{"formula": "GaZn2La8", "sg": "No. 12", "xc": "r²SCAN", "colour CIELAB (L*)": 86, "colour CIELAB (a*)": -1, "colour CIELAB (b*)": 2, "colour CIELAB (C*)": 2}
{"formula": "Cu3SrSi", "sg": "No. 129", "xc": "r²SCAN", "colour CIELAB (L*)": 82, "colour CIELAB (a*)": -2, "colour CIELAB (b*)": 6, "colour CIELAB (C*)": 7}
{"formula": "V2Mo3", "sg": "R-3m", "xc": "r²SCAN", "colour CIELAB (L*)": 82, "colour CIELAB (a*)": -1, "colour CIELAB (b*)": 2, "colour CIELAB (C*)": 2}
{"formula": "Au6Mg5Y", "sg": "No. 10", "xc": "r²SCAN", "colour CIELAB (L*)": 92, "colour CIELAB (a*)": -1, "colour CIELAB (b*)": 4, "colour CIELAB (C*)": 4}
{"formula": "Mo6Nb5Ta", "sg": "No. 71", "xc": "r²SCAN", "colour CIELAB (L*)": 78, "colour CIELAB (a*)": 3, "colour CIELAB (b*)": -2, "colour CIELAB (C*)": 4}
{"formula": "Zn2RhHf", "sg": "No. 59", "xc": "r²SCAN", "colour CIELAB (L*)": 78, "colour CIELAB (a*)": -2, "colour CIELAB (b*)": 0.00, "colour CIELAB (C*)": 2}
{"formula": "Nb8Sr7BaO24", "sg": "No. 221", "xc": "r²SCAN", "colour CIELAB (L*)": 65, "colour CIELAB (a*)": 51, "colour CIELAB (b*)": 67, "colour CIELAB (C*)": 85}
{"formula": "RuKP", "sg": "No. 129", "xc": "r²SCAN+rVV10", "colour CIELAB (L*)": 65, "colour CIELAB (a*)": -6, "colour CIELAB (b*)": 5, "colour CIELAB (C*)": 8}
{"formula": "ZnPd3Sr2As4", "sg": "No. 115", "xc": "r²SCAN", "colour CIELAB (L*)": 66, "colour CIELAB (a*)": 10, "colour CIELAB (b*)": 9, "colour CIELAB (C*)": 13}
{"formula": "Ti4N", "sg": "Cmmm", "xc": "r²SCAN", "colour CIELAB (L*)": 77, "colour CIELAB (a*)": 0.00, "colour CIELAB (b*)": -1, "colour CIELAB (C*)": 1}
{"formula": "Ca4MgTa3N8", "sg": "R-3m", "xc": "r²SCAN", "colour CIELAB (L*)": 55, "colour CIELAB (a*)": -2, "colour CIELAB (b*)": -8, "colour CIELAB (C*)": 8}
{"formula": "La5Sb4As", "sg": "I4/mmm", "xc": "r²SCAN+rVV10", "colour CIELAB (L*)": 66, "colour CIELAB (a*)": -1, "colour CIELAB (b*)": -2, "colour CIELAB (C*)": 2}
{"formula": "Al2Ni3Ca", "sg": "No. 191", "xc": "r²SCAN", "colour CIELAB (L*)": 81, "colour CIELAB (a*)": 3, "colour CIELAB (b*)": 19, "colour CIELAB (C*)": 19}
{"formula": "Sr2Mg3Al", "sg": "R-3m", "xc": "r²SCAN", "colour CIELAB (L*)": 86, "colour CIELAB (a*)": 2, "colour CIELAB (b*)": 12, "colour CIELAB (C*)": 12}
{"formula": "MgInSn2", "sg": "P4/mmm", "xc": "r²SCAN", "colour CIELAB (L*)": 93, "colour CIELAB (a*)": -1, "colour CIELAB (b*)": -1, "colour CIELAB (C*)": 1}
{"formula": "SnAuMgLi", "sg": "No. 216", "xc": "r²SCAN", "colour CIELAB (L*)": 79, "colour CIELAB (a*)": 1, "colour CIELAB (b*)": -7, "colour CIELAB (C*)": 7}
{"formula": "Mg2Ir2Ge", "sg": "P4/mbm", "xc": "r²SCAN", "colour CIELAB (L*)": 79, "colour CIELAB (a*)": -5, "colour CIELAB (b*)": 9, "colour CIELAB (C*)": 11}
{"formula": "Zn10Cu2La", "sg": "No. 69", "xc": "r²SCAN", "colour CIELAB (L*)": 87, "colour CIELAB (a*)": -1, "colour CIELAB (b*)": 1, "colour CIELAB (C*)": 1}
{"formula": "Bi9La2Ca", "sg": "No. 123", "xc": "r²SCAN+rVV10", "colour CIELAB (L*)": 86, "colour CIELAB (a*)": 2, "colour CIELAB (b*)": 3, "colour CIELAB (C*)": 4}
{"formula": "Al2Cu3Ca", "sg": "No. 191", "xc": "r²SCAN", "colour CIELAB (L*)": 78, "colour CIELAB (a*)": 4, "colour CIELAB (b*)": 2, "colour CIELAB (C*)": 4}
{"formula": "Au2Ag3Ca2", "sg": "No. 12", "xc": "r²SCAN", "colour CIELAB (L*)": 83, "colour CIELAB (a*)": 0.00, "colour CIELAB (b*)": 3, "colour CIELAB (C*)": 3}
{"formula": "Ce6Pd6P17", "sg": "I-43m", "xc": "r²SCAN", "colour CIELAB (L*)": 73, "colour CIELAB (a*)": -1, "colour CIELAB (b*)": 0.00, "colour CIELAB (C*)": 1}
{"formula": "RhBaGe", "sg": "No. 129", "xc": "r²SCAN+rVV10", "colour CIELAB (L*)": 67, "colour CIELAB (a*)": 11, "colour CIELAB (b*)": 0.00, "colour CIELAB (C*)": 11}
{"formula": "BaSr2Mg2Ga2", "sg": "R-3m", "xc": "r²SCAN", "colour CIELAB (L*)": 77, "colour CIELAB (a*)": 2, "colour CIELAB (b*)": 2, "colour CIELAB (C*)": 3}
{"formula": "ZnCo2La", "sg": "No. 160", "xc": "r²SCAN", "colour CIELAB (L*)": 79, "colour CIELAB (a*)": -1, "colour CIELAB (b*)": 1, "colour CIELAB (C*)": 1}
{"formula": "Sn2Al3PtCa3", "sg": "No. 189", "xc": "r²SCAN", "colour CIELAB (L*)": 80, "colour CIELAB (a*)": -1, "colour CIELAB (b*)": 7, "colour CIELAB (C*)": 7}
{"formula": "Y8AuTe4Se3", "sg": "R-3m", "xc": "r²SCAN+rVV10", "colour CIELAB (L*)": 62, "colour CIELAB (a*)": 4, "colour CIELAB (b*)": 11, "colour CIELAB (C*)": 12}
{"formula": "Mg7Rh2Sn2", "sg": "Immm", "xc": "r²SCAN", "colour CIELAB (L*)": 79, "colour CIELAB (a*)": 1, "colour CIELAB (b*)": -1, "colour CIELAB (C*)": 2}
{"formula": "PdSc2", "sg": "No. 62", "xc": "r²SCAN", "colour CIELAB (L*)": 74, "colour CIELAB (a*)": 4, "colour CIELAB (b*)": 8, "colour CIELAB (C*)": 9}
{"formula": "Cs2Se2Cl", "sg": "No. 12", "xc": "r²SCAN+rVV10", "colour CIELAB (L*)": 44, "colour CIELAB (a*)": 3, "colour CIELAB (b*)": -8, "colour CIELAB (C*)": 9}
{"formula": "Al12Pt6Sr", "sg": "No. 166", "xc": "r²SCAN", "colour CIELAB (L*)": 79, "colour CIELAB (a*)": 0.00, "colour CIELAB (b*)": 0.00, "colour CIELAB (C*)": 1}
{"formula": "HoCuPb", "sg": "P63mc", "xc": "r²SCAN", "colour CIELAB (L*)": 80, "colour CIELAB (a*)": 0.00, "colour CIELAB (b*)": 7, "colour CIELAB (C*)": 7}